BVCSn (space group R3m); DFT (LDA); calculated energy band gap 0.0 eV